LiSb2AsO8 in Cmmm, (100) surface
functional: band alignment in G0W0 (on r2SCAN's bands)
ionisation energy by G0W0 at the most stable face: 9.49 eV
electron affinity by G0W0: 6.41 eV